Simulation summary

compound	symmetry	case	theory	remark	result
a 4-atom Cu cluster on α-cristobalite SiO2(101) with 4.9 Si-CH3 per nm²	-	unreacted with the surface	r2SCAN+rVV10	this method missed its lab check; the flat form isn't level	energy of the heaped or upright form less the flat-lying form -0.22 eV
coherently strained In0.5Al0.5As on In0.5Ga0.5As(001)	-	mean line of the regular In atoms inside the In0.5Al0.5As in a stack	PBEsol on HSE06 geometries	one small model of the interface; the alloy is an ordered stand-in	RMS deviation of per-atom initial-state In 3d shifts from their mean 0.00 eV
gas-phase reaction NbBr5 → NbBr4 + Br	-	-	a collision-limit estimate on CCSD(T)//PBE0-D3(BJ) with Lindemann falloff	not checked against measurements	upper bound on the rate constant as log10(k/s⁻¹), 300 °C, 100 Pa N2 -2.4
Pt1 Sb1 Se1	P2_13	relaxed using the r2SCAN functional	r2SCAN + spin-orbit coupling + Boltzmann transport with a constant mean free path	the same calculation in r2SCAN missed its lab check; the mean Hall coefficient's sign depends on the scattering that is assumed	ordinary R_H at 295 K (low-field limit, negative if electron-like) 1.70 ×10⁻¹⁰ m³/C
the gas-phase dissociation WOF4(NHMe2)⁺ (in loosely held pieces) → WF4(NHMe2) + O⁺	-	-	ωB97M-V//ωB97X-D3(BJ)	not checked against measurements	energy change on dissociation at 0 K 11.68 eV
As1 In1 Pt5	P4/mmm	relaxed using the r2SCAN functional	LAK	-	ballistic-limit conductance per cross-sectional area, current crossing the (001) plane 0.211 ×10¹⁵ S/m²; ballistic-limit conductance per cross-sectional area, current crossing the (100) plane 0.168 ×10¹⁵ S/m²; ballistic-limit conductance per cross-sectional area, current crossing the (110) plane 0.172 ×10¹⁵ S/m²; ballistic-limit conductance per cross-sectional area, current crossing the (101) plane 0.182 ×10¹⁵ S/m²; ballistic-limit conductance per cross-sectional area, current crossing the (111) plane 0.177 ×10¹⁵ S/m²
formation of [AlF5(H2O)]²⁻ from [AlF4(H2O)2]⁻ and F⁻ with loss of H2O in aqueous solution	-	-	PBE0-D3(BJ)/SMD//B3LYP-D4 with 12 explicit outer waters	the same calculation in ωB97M-V/SMD missed its lab check; the method's mean absolute error on like measurements is 2.2 log units	log₁₀ K_bind (25 °C) -2.7
InGaZnO4	P2/m	vacancy of In next to interstitial H, Ga and Zn ordered in rows, charge -1, spin 1/2, on the In site with 6 O at a mean 2.19 Å, about Cs symmetry, nucleus: Zn with 5 O at 1.97 to 2.20 Å, 2.02 Å from the atom with the most spin	DD-PBE0 on HSE06 geometries	the isotropic part lacks core polarization	a_iso(⁶⁷Zn) -17.4 MHz; axial component (A∥ − A_iso)/2 of the ⁶⁷Zn hyperfine tensor 1.99 MHz
Cu (111), bare	-	reaction RuCp2 → C10H9Ru* + H* (by C-H scission; RuCp2 = bis(cyclopentadienyl)ruthenium) at a full inhibitor layer of acetic acid (bound by AcOH → C2H3O2* + ½ H2; 6.7 per nm²), less one molecule per cell,, surface cell area 1.48 nm², p = 10 Pa	transition-state theory on optB88-vdW//r2SCAN+rVV10	not checked against measurements; an unconfirmed saddle; assumes that the H is carried off; the inhibitors move aside, over an unknown barrier; with estimated vibrations	log10 of the net rate per site in s⁻¹ at 150 °C, ignoring competing reactions -22.9; log10 of the net rate per site in s⁻¹ at 250 °C, ignoring competing reactions -18.5; log10 of the net rate per site in s⁻¹ at 350 °C, ignoring competing reactions -15.4
absorbed moisture (a single H2O, molecular or as two -OH groups) in amorphous indium-gallium-zinc oxide with a metal atom ratio of 3:2:1	-	at a site beside a void where it rests at charge 0 as two hydroxyls, with O bonded to In at 2.19 Å, In at 2.27 Å, In at 2.38 Å, and O bonded to Ga at 1.96 Å, Ga at 2.02 Å, Fermi level at the conduction band minimum, against water vapour	DD-PBE0	a learned potential made the glass; not checked against measurements, and a related check on crystals missed; without dispersion; one site in one model	energy required to form the defect in charge state 0 -0.25 eV
Ta	Im-3m	fluorine interstitial defect (F_{i})	r2SCAN + defect scattering theory	-	specific residual resistivity (dilute limit) 5.33 μΩ cm per at.%
the gas-phase dissociative ionization e⁻ + AlHPh → AlH + Ph⁺ + 2 e⁻	-	-	CCSD(T)//ωB97X-D3(BJ)	not checked against measurements	minimum energy thermochemically required for the reaction at 0 K 10.64 eV
step in which adsorbed ScHI2 and adsorbed H react to give adsorbed ScI2 and adsorbed H2 on Al/Sc-terminated Al3Sc(111)	-	-	RPBE//rev-vdW-DF2	the saddle is only one stage's, and another may be higher; DFT didn't follow the whole path	barrier height from the separately adsorbed reactants 0.75 eV
the gas-phase ion-pair formation e⁻ + LaCl2(OMe) → LaCl(OMe)⁺ + Cl⁻ + e⁻	-	-	ωB97M-V//ωB97X-D3(BJ)	not checked against measurements	minimum energy thermochemically required for the reaction at 0 K 7.05 eV
surface reaction MoO2I2* + Al* ⟶ MoO2I* + AlI* on the Mo(321) slab	-	-	r2SCAN+rVV10//rev-vdW-DF2	the same calculation in rev-vdW-DF2 missed its lab check	barrier height from the separately adsorbed reactants 0.48 eV
Cl dissociation step SiCl2N(C(CH3)(NCH(CH3)2))(CH(CH3)2)(ad) → SiClN(C(CH3)(NCH(CH3)2))(CH(CH3)2)(ad) + Cl(ad) on the Ni/Si-terminated NiSi(111) slab	-	-	RPBE//rev-vdW-DF2	the barrier may be too low, as DFT didn't follow the whole path	activation barrier relative to the adsorbed reactant 0.45 eV
gas-phase dissociation AlMe(AsH3) → Al(AsH3) + CH3	-	-	ωB97M-V//ωB97X-D3(BJ)	not checked against measurements	BDE at 0 K 3.03 eV
gaseous (CF3)2CHOH⁺	-	doublet, cation of: hexafluoroisopropanol	ωB97X-D3(BJ)	-	q_Hirshfeld(OH group) 0.22 e; q_Hirshfeld(CH group) 0.21 e; q_min (Hirshfeld, one C atom without attached H) 0.23 e; highest Hirshfeld (stockholder) charge on any C without a bound H 0.33 e; minimum Hirshfeld charge on a single F atom -0.04 e; maximum Hirshfeld partial charge among the F atoms 0.04 e
polar orthorhombic (Pca21) HfO2 with Ce on 12.5% of the cation sites, with the dopants filling adjacent cation planes in turn, normal to the polar phase's a axis	-	stress-free, Hf28Ce4O64 cell, uniform polarization reversal with the polar and spacer layers swapping roles	PBEsol	not checked against measurements	E_reversed − E_initial (dopants fixed in place) -0.1 meV per formula unit; ½ΔP on switching, c-axis component 50.6 μC/cm2
baddeleyite-type HfO2	-	nitrogen interstitial defect (N_{i}), charge +1, atom: N with 2 O at 1.47 to 1.52 Å and 2 Hf at 2.16 to 2.45 Å, part of the defect	PBEsol ΔSCF on r2SCAN geometries	such values missed their lab check	N 1s XPS chemical shift vs. N on the O site (q = -1) 5.29 eV
C1 Nb1	Fm-3m	H bound to the C vacancy, nearest neighbors of H: 6 Nb	r²SCAN	not checked against measurements	interstitial H–vacancy binding energy without zero-point correction (positive = attractive) 1.96 eV; ZPE-corrected binding energy of interstitial hydrogen to the vacancy (positive for attraction) 2.13 eV
pseudomorphic Ge on Si(001)	-	Ge atom (bonded to 4 Ge at 2.42 Å; 2.2 Å into the Ge from the interface) in a stack	PBEsol ΔSCF on HSE06 geometries	atoms' shifts narrowly missed their lab check; one small model of the interface	Ge 2p core-level shift with respect to the mean binding energy in the germanium interior 0.02 eV; initial-state (IS) term of the Ge 2p core-level shift (CLS) with the mean line inside the Ge taken as zero 0.01 eV; final-state (relaxation) component of the Ge 2p chemical shift referenced to the mean peak position inside the germanium 0.01 eV
adsorbed BH3 on the NH-terminated TiN(111) surface, with NH groups occupying all of the next N positions	-	adsorbed as the whole molecule, 1.08 per square nanometre	rev-vdW-DF2	not checked against measurements; an idealized termination; counts from the monomer, though the vapour can be largely dimers; a bond of the surface opens	adsorption energy, defined as E(adsorbate/surface) − E(surface) − E(free adsorbate) -1.31 eV
CHCCHCHCCHC/Ru(10-11)	-	-	r2SCAN+rVV10//rev-vdW-DF2	the same calculation in rev-vdW-DF2 missed its lab check	E_f (vs. CH4(g), H2(g)) 6.27 eV
amorphous GaZnO_x (Ga/Zn = 5/1)	-	Ga atom (bonded to 5 O; 3.88 Å from the defect) at an O vacancy holding two H (charge +2; as one H on metal and a hydroxyl; the missing O was bonded to 2 Ga and 2 Zn; nearest metals Ga at 1.8 Å, Zn at 2.2 Å, Ga at 2.3 Å, Zn at 2.5 Å and Ga at 3.2 Å)	r²SCAN	not checked against measurements; a learned potential made the glass; without the cell's charged background, about 0.2 eV higher per unit of positive charge; with the core hole its sign may differ	initial-state Ga 1s core-level binding energy shift relative to the Ga average in the defect-free film -0.01 eV; initial-state ΔBE(Ga 1s) vs. the same atom without the defect -0.02 eV
rutile TiO2 with 1 Ti replaced by Mg and 2 interstitial hydrogen in a supercell of 16 formula units	-	most stable configuration found, fully relaxed, P-1 symmetry, ideal rutile axes, a ≤ b	LDA	the same calculation in r2SCAN+rVV10 missed its lab check; the rutile cell can't hold a distortion that may lower it; functionals disagree on whether it's polar; undoped rutile TiO2 comes out much too soft	ω_soft (E ∥ a) 149 cm-1; soft-mode frequency ω_s in the b direction 77 cm-1; c-axis soft-mode frequency 73 cm-1; relative weight of the soft mode in the phonon part of the permittivity (E ∥ a) 0.17; b-axis soft-mode contribution normalized to the b-axis ionic dielectric constant 0.11; soft-mode share of the c-axis lattice permittivity 0.21
Hf0.5Zr0.5O2 (polar orthorhombic Pca2₁) doped with Ca on 3.12% of the cation sublattice and charge-balanced by vacancies on 1.56% of O sites	-	+1% biaxially strained (111) film, disorder represented by a single Zr16Hf15CaO63 SQS, concerted polarization flip via Pbcm as the oxygens pass between cations from one side of their plane to the other	r2SCAN+rVV10	-	volume per cation site at the transition state 33.49 Å³; calculated bandgap (at the transition state) 3.92 eV
Y_i in amorphous Si4O5N2	-	q = 0, ensemble mean over amorphous models, lowest-energy site in each	PBEsol on r2SCAN geometries	not checked against measurements; a learned potential made the glass; an electronic state is unsure	solution energy with respect to elemental bulk Y -1.63 eV; insertion energy relative to an isolated Y atom -6.24 eV
3C-SiC	F-43m	Bi on Si's site, charge +1, no free-carrier scattering, 1e20 defects/cm³	PBEsol (partly with r2SCAN force constants) + T-matrix and Boltzmann transport	the same calculation in r2SCAN missed its lab check on dopants that give free carriers; the defect's scattering is probably a little low; from a small supercell, whose images affect the defect strongly	average phonon-defect scattering rate at 2 THz 7.5 ns⁻¹; average phonon-defect scattering rate at 3 THz 360 ns⁻¹; average phonon-defect scattering rate at 4 THz 330 ns⁻¹; average phonon-defect scattering rate at 6 THz 67 ns⁻¹; average phonon-defect scattering rate at 8 THz 71 ns⁻¹; average phonon-defect scattering rate at 12 THz 71 ns⁻¹
beta-Si3N4	P63/m	C on Si's site next to a vacancy of N, in its lowest form at each charge	DD-r2SCAN	not checked against measurements	Ω_rel for q = +1 with E_F at the valence-band maximum -10.1 Å³; V_rel (q = +1, E_F = CBM) -7.9 Å³; biaxial strain coefficient of the formation energy ((001) plane, tensile strain positive) in charge state +1, Fermi energy at the valence-band maximum 158 meV/%; strain derivative of the defect formation energy for uniaxial stress along [100] (tensile strain positive), charge state +1, E_F at the VBM, minimum over defect orientations -48 meV/%; upper limit over orientations of the formation energy vs. tensile strain slope, uniaxial stress along [100], charge +1, Fermi energy at the valence band edge 192 meV/%
Si(001) with an overlayer of Si4O5N2	-	Si atom (bonded to 1 O at 1.64 Å, 2 N at 1.73 to 1.76 Å and 1 Si at 2.52 Å; 1.4 Å from the defect's centre; 5.0 Å into the amorphous Si4O5N2 from the interface) at an O vacancy (charge 0; 4.8 Å into the amorphous Si4O5N2 from the interface) in a stack	PBEsol ΔSCF on HSE06 geometries	atoms' shifts narrowly missed their lab check; one small model of the interface; the frozen core made Si's shifts 12% too large in test molecules; includes this model's interface dipole	Si 2p core-level shift relative to the mean binding energy inside defect-free Si 2.44 eV; initial-state contribution to the Si 2p core-level shift relative to the mean line position inside the defect-free Si 1.08 eV; final-state shift ΔE_FS(Si 2p) from the mean line inside defect-free Si 1.36 eV
the 180° domain wall on (21-30) in wurtzite ZnO	-	an IDB* with a kink every 2½ cells, whose step moves those kinks	r2SCAN+rVV10	not checked against measurements; small changes of the gap are unreliable	calculated bandgap (of a single domain, on the supercell's k-mesh) 1.21 eV; calculated bandgap (with the walls, on the supercell's k-mesh) 1.21 eV; ΔE_VBM relative to a single domain 0.03 eV; conduction band edge relative to a single domain's 0.03 eV